First-principles data

reactant-side complex (gas-phase ligand exchange, IrH<sub>3</sub>F<sub>3</sub> + AlH<sub>3</sub> → IrH<sub>4</sub>F<sub>2</sub> + AlH<sub>2</sub>F), spin-3/2 state | ωB97X-D3(BJ) | Ir-F distance (bond that the reaction breaks) 2.15 Å | Ir-F Mayer bond order (bond that the reaction breaks) 0.26 | Al-H distance (bond that the reaction breaks) 1.57 Å | Al-H Mayer bond order (bond that the reaction breaks) 0.96 | Ir-H distance (bond that the reaction forms) 3.99 Å | Ir-H Mayer bond order (bond that the reaction forms) 0.00
the gas-phase ligand exchange IrH2F4 + BH3 → IrH3F3 + BH2F | ωB97X-D3(BJ) (remark: a species has a lower, rearranged form) | Ir-F distance (reacting bond in the first reactant) 1.89 Å | Ir-F Mayer bond order (reacting bond in the first reactant) 0.82 | Hirshfeld charge on the Ir in the first reactant 0.66 e